Task: estimate the AM05 result for a neutral Cu self-interstitial (Cu(i)) in Ca2 Cu1 P3 Pt7 (space group I-4m2) (26-atom cell, from the pure elements) (remark: doubtful: it includes the strain energy of another functional's geometry).
Answer: formation energy 0.33 eV

Task: estimate the PET-OMat-S (machine-learned potential) result for a neutral H interstitial in K2Mn3S4 (space group P2/c) (36-atom cell, from the pure elements) (remark: not the ground state).
Answer: formation energy 0.35 eV

Q: What does DFT (LDA) give for a neutral Zr antisite on the Sn site (Zr(Sn)) in Mn1 Sn2 Zr6 (space group P-62m) (27-atom cell, from the pure elements) (remark: doubtful: it includes the strain energy of another functional's geometry)?
A: The formation energy is 1.82 eV.

Task: estimate the DFT (LDA) result for the neutral O interstitial (O(i)) in Hf2 S10 Ta1 Zr2 (space group P-3m1) (45-atom cell, from the pure elements) (remark: doubtful: it includes the strain energy of another functional's geometry).
Answer: formation energy -1.53 eV

Q: What does hybrid DFT (HSE06) give for a neutral O vacancy (site 3 of 5) in Lu2AlNbO7 (space group Cm) (33-atom cell, from the pure elements)?
A: The formation energy is 6.22 eV.

Q: What does DFT (r2SCAN) give for a neutral Se vacancy defect (Vac(Se)) in In2 Se4 Zn1 (space group P-42m) (28-atom cell, from the pure elements)?
A: The formation energy is 2.28 eV.

Task: estimate the rVV10 result for a neutral Se-on-Mo antisite (next to 1 S and 5 Se) in W2Mo3S5Se5 (space group Cm) (30-atom cell, from the pure elements).
Answer: formation energy 5.02 eV

Task: estimate the r2SCAN+rVV10 result for a neutral O interstitial in TlCoCl3 (space group P63/mmc) (30-atom cell, from the pure elements) (remark: doubtful: it includes the strain energy of another functional's geometry).
Answer: formation energy 0.35 eV

Task: estimate the MACE-MPA-0 (machine-learned potential) result for a neutral Ag antisite on the Sr site (Ag(Sr)) (4-fold site) in Ag2 Sr3 (space group R-3) (30-atom cell, Ag-rich).
Answer: formation energy 0.44 eV

Q: What does r2SCAN+D3(BJ) give for a neutral Se-on-Pt antisite (site 3 of 4) in Pt2Se3Te (space group P3m1) (36-atom cell, from the pure elements)?
A: The formation energy is 1.80 eV.

Task: estimate the N12 result for a neutral Zr vacancy defect (Vac(Zr)) in Al3 Co1 Cu2 Sc2 Zr1 (space group Amm2) (36-atom cell, from the pure elements) (remark: doubtful: it includes the strain energy of another functional's geometry).
Answer: formation energy 3.77 eV

Q: What does vdW-DF3-opt2 give for a neutral Ta antisite on the Hf site (Ta(Hf)) (next to 3 S and 3 Se) in Hf2 S2 Se4 Ta1 (space group P3m1) (36-atom cell, from the pure elements) (remark: doubtful: it includes the strain energy of another functional's geometry)?
A: The formation energy is 1.87 eV.

Q: What does r2SCAN+rVV10+SOC give for a neutral Sn-on-Pb antisite in PbSn2S3 (space group P-1) (36-atom cell, from the pure elements) (remark: doubtful: it includes the strain energy of another functional's geometry)?
A: The formation energy is 0.03 eV.

Q: What does PET-OMAD-S (machine-learned potential) give for a neutral La vacancy defect (Vac(La)) in Ga1 Ir3 La2 (space group R-3m) (24-atom cell, from the pure elements)?
A: The formation energy is 3.13 eV.

Q: What does SevenNet-l3i5 (machine-learned potential) give for a neutral K vacancy (site 1 of 3) in K3BiO4 (space group P-1) (32-atom cell, from the pure elements)?
A: The formation energy is 3.03 eV.

Task: estimate the optB86b-vdW result for a neutral Al vacancy defect (Vac(Al)) (site 8 of 9) in Al9 Ni1 Pt5 (space group P3m1) (45-atom cell, from the pure elements) (remark: doubtful: it includes the strain energy of another functional's geometry).
Answer: formation energy 2.69 eV

Task: estimate the DFT (LDA) result for a neutral Rb vacancy defect (Vac(Rb)) (site 2 of 2) in Po3 Rb2 (space group Cc) (30-atom cell, Rb-rich) (remark: doubtful: it includes the strain energy of another functional's geometry).
Answer: formation energy 2.59 eV

Task: estimate the MACE-MPA-0 (machine-learned potential) result for a neutral Ru vacancy defect (Vac(Ru)) in Co4 Ni2 Ru1 (space group I4mm) (35-atom cell, from the pure elements).
Answer: formation energy 0.78 eV

Task: estimate the r2SCAN+rVV10 result for a neutral Ru antisite on the Al site (Ru(Al)) in Al1 Ga1 Pd1 Ru1 (space group Pmmm) (32-atom cell, from the pure elements).
Answer: formation energy 3.33 eV

Q: What does MACE-MPA-0+D3(BJ) (machine-learned potential) give for a neutral Zr vacancy defect (Vac(Zr)) in I2 S2 Zr1 (space group C2/m) (30-atom cell, from the pure elements)?
A: The formation energy is 6.00 eV.

Task: estimate the DFT (r2SCAN) result for a neutral Si self-interstitial (Si(i)) in Al3 Ca2 Si4 (space group P2_1) (36-atom cell, from the pure elements).
Answer: formation energy 2.29 eV

Q: What does optB86b-vdW give for a neutral B interstitial in HfTi2AlN (space group Cmcm) (30-atom cell, from the pure elements) (remark: doubtful: it includes the strain energy of another functional's geometry)?
A: The formation energy is 0.68 eV.

Q: What does DFT-PBEsol give for a neutral O vacancy defect (Vac(O)) in Br1 In1 O4 Sb2 (space group P4/mmm) (32-atom cell, from the pure elements)?
A: The formation energy is 3.98 eV.

Q: What does SOGGA give for a neutral Mg-on-Al antisite in CaMgAl4 (space group F-43m) (48-atom cell, from the pure elements) (remark: doubtful)?
A: The formation energy is 0.21 eV.